Computed values

GaAlO3 (R-3), (0001)-plane biaxial strain: +1.5%
functional: PET-OMat-S (machine-learned potential)
strain energy per atom: 6.289 meV per atom
⟨σ∥⟩ (tension positive): 6.963 GPa